According to ωB97M-V//r2SCAN+rVV10, the reaction Ru(dmpd)* + H2 → RuH(dmpd)* + H* (with that H on an atom that held the fragment) on O-Ru(dmpd)*-decorated amorphous HfO2 (6.7 OH per nm²), made by O-H* + Ru(dmpd)2 → O-Ru(dmpd)* + Hdmpd (1.19 nm² surface unit cell) (remark: not checked against measurements; one patch of a glass that a learned potential made; the precursor's own reaction is doubtful) has an activation barrier (from the adsorbed state) of 0.92 eV and a transition-state energy (relative to the separated reactants) of 0.55 eV.
At the transition-state theory on r2SCAN+rVV10 level, TiBr4 adsorbed on a full inhibitor layer of butanethiol (bound by BuSH → C4H9S* + ½ H2; 5.6 per nm²) on bare TiN(100) (1.78 nm² cell, gas at 10 Pa) (remark: not checked against measurements; the reference layer relaxed to a lower form; with estimated vibrations) shows a log10 of the equilibrium fractional coverage by the intact molecule, ignoring reactions (400 °C) of -10.8.
According to transition-state theory on rev-vdW-DF2//r2SCAN+rVV10, the reaction [C5H7O2]* + Mo(C6H6)2 → [C5H7O2]Mo(C6H6)* + C6H6 at a full inhibitor layer of acetylacetone (enol) (bound by Hacac + NH2* → C5H7O2* + NH3; 3.4 per nm²) on NH2/NH-terminated amorphous Si3N4 (4.3 NH2/nm², 4.3 NH/nm²) (10 Pa gas pressure, 1.16 nm² cell) (remark: not checked against measurements; from a constrained structure, not a true saddle; its edge-sharing tetrahedra may be unusually reactive; one patch of a glass that a learned potential made; the slab has a lower form; the top may be a constrained point on the way into the layer; with estimated vibrations) has a Arrhenius activation energy of the reaction from the adsorbed state (250 °C) of 1.63 eV and a log10 of the rate constant of the reaction from the adsorbed state in s⁻¹ (250 °C) of -3.5.
According to transition-state theory on rev-vdW-DF2//r2SCAN+rVV10, the reaction Mo(PhEt)(PhEt·H)* + H2 → Mo(PhEt·H)(H2)* + PhEt (with the co-reactant's H-H bond parted) on a-TiO2 at 4.1 OH nm⁻² with surface-bound O-Mo(PhEt)(PhEt·H)* from the bis(ethylbenzene)molybdenum + O-H* step that moves H onto a PhEt ring (10 Pa gas pressure, 1.46 nm² cell) (remark: not checked against measurements; a higher saddle may lie on the way; a lower path may exist; an unconfirmed saddle; from a constrained structure, not a true saddle; its electronic state is in doubt; one patch of a glass that a learned potential made; the precursor's own reaction is doubtful) has a log10 of the rate constant of the reaction from the adsorbed state in s⁻¹ (250 °C) of -2.2.
According to transition-state theory on HSE06-D3(BJ)//r2SCAN+rVV10, the reaction [C6H5O3P]H* + MoO2Cl2 → [C6H5O3P]MoO2Cl* + HCl at a full inhibitor layer of phenylphosphonic acid (bound by PhPO3H2 + OH* → PC6H6O3* + H2O; 3.4 per nm²), less one molecule per cell, on a-SiO2 with a surface OH coverage of 4.1 per nm² (10 Pa gas pressure, 1.45 nm² cell) (remark: not checked against measurements; a chelated product may be lower; one patch of a glass that a learned potential made; the slab has a lower form; with estimated vibrations) has a log10 of the net rate per site in s⁻¹, ignoring competing reactions (250 °C) of 2.2, a log10 of the net rate per site in s⁻¹, ignoring competing reactions (400 °C) of 2.1 and a log10 of the net rate per site in s⁻¹, ignoring competing reactions (550 °C) of 1.6.
At the HSE06-D3(BJ)//r2SCAN+rVV10 level, the reaction Si3H8 → SiH(SiH3)2* + H* on clean p(2×2)-reconstructed Si0.5Ge0.5(100) surface with asymmetric dimers (1.22 nm² surface unit cell) (remark: r2SCAN+rVV10 missed its lab check on barriers; a lower path may exist; one random arrangement of the alloy) shows an activation barrier (from the adsorbed state) of 0.29 eV and a transition-state energy (relative to the separated reactants) of -0.72 eV.
According to transition-state theory on r2SCAN+rVV10, tricarbonyl(trimethylenemethane)ruthenium adsorbed on a full inhibitor layer of aniline (bound by aniline → C6H6N* + ½ H2; 3.0 per nm²) on bare Rh(111) surface (0.99 nm² surface unit cell) (remark: not checked against measurements; r2SCAN+rVV10's magnetism here may be an artefact; with estimated vibrations) has a Arrhenius activation energy of molecular desorption (250 °C) of 0.69 eV, a log10 of the prefactor of molecular desorption in s⁻¹ (250 °C) of 17.6, a log10 of the rate constant of molecular desorption in s⁻¹ (150 °C) of 9.3, a log10 of the rate constant of molecular desorption in s⁻¹ (250 °C) of 10.9 and a log10 of the rate constant of molecular desorption in s⁻¹ (350 °C) of 12.0.
According to transition-state theory on rev-vdW-DF2//r2SCAN+rVV10, the reaction [C4H9S]* + HfCl4 → Cl* + [C4H9S]HfCl3 at a full inhibitor layer of butanethiol (bound by BuSH + OH* → C4H9S* + H2O; 3.8 per nm²), less one molecule per cell, on disordered RuO2 layer on Ru(0001), with 3.8 OH per nm² (a model of ruthenium's native oxide) (10 Pa gas pressure, 1.57 nm² cell) (remark: not checked against measurements; from a constrained structure, not a true saddle; its electronic state is in doubt; one patch of a glass that a learned potential made; the reference layer relaxed to a lower form; with estimated vibrations) has a log10 of the rate constant of the reaction from the adsorbed state in s⁻¹ (250 °C) of 6.9.
At the transition-state theory on r2SCAN+rVV10 level, (cyclopentadienyl)trimethoxohafnium adsorbed on a full inhibitor layer of acetic acid (bound by AcOH → C2H3O2* + ½ H2; 6.7 per nm²), less one molecule per cell, on bare Cu(111) surface (1.48 nm² surface unit cell) (remark: not checked against measurements; with estimated vibrations) shows a Arrhenius activation energy of molecular desorption (250 °C) of 0.71 eV, a log10 of the prefactor of molecular desorption in s⁻¹ (250 °C) of 18.3, a log10 of the rate constant of molecular desorption in s⁻¹ (150 °C) of 9.9, a log10 of the rate constant of molecular desorption in s⁻¹ (250 °C) of 11.5 and a log10 of the rate constant of molecular desorption in s⁻¹ (350 °C) of 12.6.
At the transition-state theory on optB88-vdW//r2SCAN+rVV10 level, the reaction C4H9S* + H2 → BuSH + H* at a full inhibitor layer of butanethiol (bound by BuSH → C4H9S* + ½ H2; 5.9 per nm²) on bare Mo(110) surface (10 Pa gas pressure, 1.54 nm² cell) (remark: r2SCAN+rVV10 missed its lab check on layers' densities and losses; a higher saddle may lie on the way; an upper limit; the loss may only thin the layer) shows a log10 of the net rate per site in s⁻¹, ignoring competing reactions (150 °C) of -15.1, a log10 of the net rate per site in s⁻¹, ignoring competing reactions (250 °C) of -10.6, a log10 of the net rate per site in s⁻¹, ignoring competing reactions (350 °C) of -7.6 and a log10 of the net rate per site in s⁻¹, ignoring competing reactions (450 °C) of -5.4.
At the rev-vdW-DF2//r2SCAN+rVV10 level, the reaction O-H* + Ru(EtCp)2 → O-Ru(EtCp)* + EtCpH (Ru(EtCp)2 = bis(ethylcyclopentadienyl)ruthenium) at a full inhibitor layer of 3-hexyne (bound by hexyne + H* → C6H11*; 2.8 per nm²), less one molecule per cell, on wurtzite CoO(0001) with 5.7 bridging OH per nm² (a model of native cobalt oxide) (1.40 nm² surface unit cell) (remark: not checked against measurements; this method nearly closes the oxide's gap) shows a transition-state energy (relative to the separated reactants) of 1.99 eV, an activation barrier (from the adsorbed state) of 2.80 eV, a shift of the transition-state energy by the inhibitor (inhibited less uninhibited surface, each at its best site) of 0.95 eV, a reaction energy (from the separated reactants to the adsorbed products) of 1.12 eV and a reaction energy (from the separated reactants to the separated products) of 1.31 eV.
According to transition-state theory on r2SCAN+rVV10, the reaction Ru(EtCp)* + H2 → RuH* + EtCpH on Cu2O(100) with 5.6 bridging OH per nm² (a model of copper's native oxide), carrying the product of O-H* + Ru(EtCp)(dmpd) → O-Ru(EtCp)* + Hdmpd (10 Pa gas pressure, 1.43 nm² cell) (remark: not checked against measurements; a spin crossing wasn't calculated; the precursor's own reaction is doubtful; the product can fall back, so it assumes a further step that takes 1 s) has a log10 of the net rate per site in s⁻¹, ignoring competing reactions (150 °C) of -12.3, a log10 of the net rate per site in s⁻¹, ignoring competing reactions (250 °C) of -12.0, a log10 of the net rate per site in s⁻¹, ignoring competing reactions (350 °C) of -11.3 and a log10 of the net rate per site in s⁻¹, ignoring competing reactions (450 °C) of -8.7.
At the optB88-vdW//r2SCAN+rVV10 level, the reaction C2H5O* → C2H4O + H* at a full inhibitor layer of ethanol (bound by EtOH → C2H5O* + H*; 5.1 per nm²) on bare C54-TiSi2(001) (1.57 nm² cell) (remark: r2SCAN+rVV10 missed its lab check on layers' densities and losses; the slab has a lower form) shows a reaction energy (to the adsorbed products) of 1.55 eV, a reaction energy (to the separated products) of 2.41 eV and a desorption energy of the gaseous product of 0.85 eV.
At the transition-state theory on HSE06-D3(BJ)//r2SCAN+rVV10 level, the reaction Ru(chd)(CO)2* + H2 → RuH(CO)2(chd·H)* on amorphous MoO3 with 4.1 OH per nm² (a model of molybdenum's native oxide), carrying the product of Ru(chd)(CO)3 → Ru(chd)(CO)2* + CO (10 Pa gas pressure, 1.46 nm² cell) (remark: not checked against measurements; its electronic state is in doubt; one patch of a glass that a learned potential made; the precursor's own reaction is doubtful; the product can fall back, so it assumes a further step that takes 1 s; with estimated vibrations) shows a log10 of the net rate per site in s⁻¹, ignoring competing reactions (150 °C) of -7.2, a log10 of the net rate per site in s⁻¹, ignoring competing reactions (250 °C) of -7.8, a log10 of the net rate per site in s⁻¹, ignoring competing reactions (350 °C) of -8.2 and a log10 of the net rate per site in s⁻¹, ignoring competing reactions (450 °C) of -8.6.
According to transition-state theory on optB88-vdW//r2SCAN+rVV10, the reaction [C4H9S]* + MoO2Cl2 → Cl* + [C4H9S]MoO2Cl at a full inhibitor layer of butanethiol (bound by BuSH + NH2* → C4H9S* + NH3; 3.4 per nm²), less one molecule per cell, on silicon (100)-(2×1) surface in which every dimer carries one NH2 group and one hydrogen atom (NH2 always on the same side of the row) (10 Pa gas pressure, 1.18 nm² cell) (remark: not checked against measurements; with estimated vibrations) has a log10 of the net rate per site in s⁻¹, ignoring competing reactions (250 °C) of -2.1, a log10 of the net rate per site in s⁻¹, ignoring competing reactions (400 °C) of -1.9 and a log10 of the net rate per site in s⁻¹, ignoring competing reactions (550 °C) of -1.8.
According to optB88-vdW//r2SCAN+rVV10, the reaction Zr(NMe2)4 → Zr(NMe2)3* + NMe2* (Zr(NMe2)4 = tetrakis(dimethylamido)zirconium) at a full inhibitor layer of aniline (bound by aniline + OH* → C6H6N* + H2O; 2.3 per nm²), less one molecule per cell, on hydroxylated (-111) surface of monoclinic ZrO2, with 4.5 bridging OH groups per nm² (1.33 nm² surface unit cell) (remark: not checked against measurements; other bonds change too) has a reaction energy (from the separated reactants to the adsorbed products) of -2.70 eV.
At the transition-state theory on optB88-vdW//r2SCAN+rVV10 level, MoCl5 adsorbed on a full inhibitor layer of octylphosphonic acid (bound by OctPO3H2 → PC8H18O3* + ½ H2; 5.4 per nm²), less one molecule per cell, on bare W(110) (1.48 nm² cell) (remark: not checked against measurements; the adsorbed precursor is ionized, so this holds only at about one per cell; the reference layer relaxed to a lower form; with estimated vibrations) shows a Arrhenius activation energy of molecular desorption (400 °C) of 1.48 eV, a log10 of the rate constant of molecular desorption in s⁻¹ (250 °C) of 2.6, a log10 of the rate constant of molecular desorption in s⁻¹ (400 °C) of 5.8 and a log10 of the rate constant of molecular desorption in s⁻¹ (550 °C) of 7.8.
At the RPBE//r2SCAN+rVV10 level, the reaction C6H9* + H2O → hexyne + OH* at a full inhibitor layer of 3-hexyne (bound by hexyne → C6H9* + ½ H2; 3.4 per nm²) on bare Co(0001) surface (1.47 nm² surface unit cell) (remark: r2SCAN+rVV10 missed its lab check on layers' densities and losses; a higher saddle may lie on the way) shows an activation barrier (from the adsorbed state) of 1.33 eV and a transition-state energy (relative to the separated reactants) of 1.40 eV.
At the transition-state theory on rev-vdW-DF2//r2SCAN+rVV10 level, the reaction O-H* + MoO2(acac)2 → O-MoO2(acac)* + Hacac (MoO2(acac)2 = bis(acetylacetonato)dioxomolybdenum) at a full inhibitor layer of acetic acid (bound by AcOH + OH* → C2H3O2* + H2O; 5.4 per nm²), less one molecule per cell, on a-Al2O3 with a surface OH coverage of 7.2 per nm² (10 Pa gas pressure, 1.11 nm² cell) (remark: not checked against measurements; one patch of a glass that a learned potential made; the inhibitors move aside, over an unknown barrier; the reference layer relaxed to a lower form; the slab has a lower form; with estimated vibrations) shows a Arrhenius activation energy of the reaction from the adsorbed state (250 °C) of 2.47 eV, a log10 of the rate constant of the reaction from the adsorbed state in s⁻¹ (250 °C) of -13.6, a log10 of the reverse rate constant in s⁻¹ (250 °C) of 9.6 and a log10 of the reaction probability per collision (250 °C) of -24.8.
According to rev-vdW-DF2//r2SCAN+rVV10, the reaction Hf(NMe2)4 → Hf(NMe2)3* + NMe2* (Hf(NMe2)4 = tetrakis(dimethylamido)hafnium) on hydroxylated hexagonal La2O3(0001) (10.0 OH/nm²) (1.20 nm² surface unit cell) (remark: not checked against measurements; the slab has a lower form; the surface has many forms, and lower ones may exist) has a reaction energy (from the separated reactants to the adsorbed products) of -1.12 eV.
According to transition-state theory on r2SCAN+rVV10, the reaction Hf(MeCp)2Me2 → Hf(MeCp)Me2* + MeCp* (Hf(MeCp)2Me2 = dimethylbis(methylcyclopentadienyl)hafnium) at a full inhibitor layer of aniline (bound by aniline → C6H6N* + ½ H2; 1.9 per nm²) on bare Ru(0001) surface (10 Pa gas pressure, 1.57 nm² cell) (remark: not checked against measurements; from a constrained structure, not a true saddle; other bonds change too; the product can fall back, so it assumes a further step that takes 1 s; with estimated vibrations) has a log10 of the net rate per site in s⁻¹, ignoring competing reactions (150 °C) of -10.3, a log10 of the net rate per site in s⁻¹, ignoring competing reactions (250 °C) of -11.2 and a log10 of the net rate per site in s⁻¹, ignoring competing reactions (350 °C) of -11.8.
According to transition-state theory on r2SCAN+rVV10, the reaction Hf(NMe2)4 → C8H23HfN4* + H* (by C-H scission; Hf(NMe2)4 = tetrakis(dimethylamido)hafnium) at a full inhibitor layer of (dimethylamino)trimethylsilane (bound by SiMe3(NMe2) → SiC5H14N* + H*; 2.7 per nm²), less one molecule per cell, on bare CoSi2(111), ending in a Si-Co-Si trilayer (1.10 nm² cell, gas at 10 Pa) (remark: not checked against measurements; with estimated vibrations) has a Arrhenius activation energy of the reaction from the adsorbed state (250 °C) of 1.43 eV, a log10 of the prefactor of the reaction from the adsorbed state in s⁻¹ (250 °C) of 6.5, a log10 of the rate constant of the reaction from the adsorbed state in s⁻¹ (250 °C) of -7.3, a log10 of the reverse rate constant in s⁻¹ (250 °C) of 5.7 and a log10 of the reaction probability per collision (250 °C) of -16.2.
At the transition-state theory on optB88-vdW//r2SCAN+rVV10 level, (1-ethyl-1,4-cyclohexadiene)(ethylbenzene)ruthenium adsorbed on amorphous WO3 with 4.1 × 10¹⁴ OH/cm² (model of W native oxide) (10 Pa gas pressure, 1.46 nm² cell) (remark: not checked against measurements; an electron probably moves on adsorption; crowded by its periodic images; one patch of a glass that a learned potential made; the adsorbed molecule is an ion) shows a log10 of the equilibrium fractional coverage by the intact molecule, ignoring reactions (250 °C) of -0.9.
According to HSE06-D3(BJ)//r2SCAN+rVV10, the reaction Ru(dmpd)* + H2 → RuH* + Hdmpd on O-Ru(dmpd)*-decorated amorphous Ta2O5 (4.7 OH per nm²), made by O-H* + Ru(dmpd)2 → O-Ru(dmpd)* + Hdmpd (1.27 nm² surface unit cell) (remark: not checked against measurements; one patch of a glass that a learned potential made; the precursor's own reaction is doubtful; the reference surface relaxed to a lower form; the saddle covers only part of the step; the slab has a lower form) has an activation barrier (from the adsorbed state) of 0.26 eV and a transition-state energy (relative to the separated reactants) of -0.17 eV.
At the transition-state theory on ωB97M-V//r2SCAN+rVV10 level, the reaction O-H* + Hf(OtBu)4 → O-Hf(OtBu)3* + tBuOH (Hf(OtBu)4 = tetrakis(tert-butoxo)hafnium) on 4H-SiC(0001) surface with one OH group bonded to each topmost Si (10 Pa gas pressure, 1.80 nm² cell) (remark: r2SCAN+rVV10 missed its lab check on sticking probabilities; on the hexagonally stacked one of this polytype's two terraces) shows a Arrhenius activation energy of the reaction from the adsorbed state (250 °C) of 0.36 eV, a log10 of the rate constant of the reaction from the adsorbed state in s⁻¹ (250 °C) of 4.8, a log10 of the reverse rate constant in s⁻¹ (250 °C) of 2.8 and a log10 of the reaction probability per collision (250 °C) of -6.2.
At the r2SCAN+rVV10 level, H2 adsorbed on N-MoOF3* on AlN(0001) (surface Al terminated by 75% NH2 and 25% NH3), formed by reaction of MoOF4 with N-H* and elimination of HF (1.00 nm² surface unit cell) (remark: the polar slab has an unscreened field; the precursor's own reaction is doubtful; the reference surface relaxed to a lower form) shows a shortest distance from the molecule's H to the surface's Mo of 2.78 Å and a net Bader charge of the adsorbed molecule of 0.01 e.
According to transition-state theory on HSE06-D3(BJ)//r2SCAN+rVV10, the reaction O-H* + Mo(PhEt)2 → O-Mo(PhEt)(PhEt·H)* (Mo(PhEt)2 = bis(ethylbenzene)molybdenum) on NH2/OH/NH-terminated amorphous Si2N2O (1.7, 3.4 and 3.4 groups/nm², respectively) (10 Pa gas pressure, 1.18 nm² cell) (remark: r2SCAN+rVV10 missed its lab check on sticking probabilities; a higher saddle may lie on the way; a lower path may exist; an unconfirmed saddle; from a constrained structure, not a true saddle; its edge-sharing tetrahedra may be unusually reactive; one patch of a glass that a learned potential made; the slab has a lower form) has a Arrhenius activation energy of the reaction from the adsorbed state (250 °C) of 1.56 eV, a log10 of the rate constant of the reaction from the adsorbed state in s⁻¹ (250 °C) of -3.2, a log10 of the reverse rate constant in s⁻¹ (250 °C) of 7.5 and a log10 of the forward rate per site in s⁻¹, ignoring the reverse reaction (250 °C) of -7.8.
At the transition-state theory on r2SCAN+rVV10 level, the reaction MoF6 → MoF5* + F* on clean (110)-oriented NiAl surface (10 Pa gas pressure, 0.92 nm² cell) (remark: this method missed its lab check on sticking probabilities; a higher saddle may lie on the way; a lower path may exist; other bonds change too) shows a log10 of the reverse rate constant in s⁻¹ (250 °C) of 6.6 and a log10 of the reaction probability per collision (250 °C) of 0.0.